Computed values

According to DFT (r2SCAN), a copper dopant on a niobium site in B-niobium pentoxide (remark: this charge state isn't settled) has a QTAIM charge of the Cu atom with the defect in the +4 charge state of 1.45 e and a QTAIM charge of the Cu atom with the defect in the +3 charge state of 1.44 e.
According to DFT (r2SCAN), a copper dopant on a gallium site in cubic Ga3AlP4 (#215) (ordered alloy) has a QTAIM charge of the Cu atom with the defect in the -2 charge state of 0.26 e.
According to r²SCAN+rVV10, a top Cu atom (originally bonded to 4 Cl) carrying 1 NH2 (the surface has 1 Cl fewer) on CuCl2(001) slab (1.67 nm² supercell) (remark: a lower magnetic state may exist) has an atoms-in-molecules (AIM) Bader charge of Cu of 1.02 e, a total Bader charge on the ligands of -0.36 e, an outward relaxation of the Cu atom of -0.01 angstrom, a minimum bond length of the Cu atom to the surface of 2.31 angstrom and a number of remaining Cu–surface bonds of 3.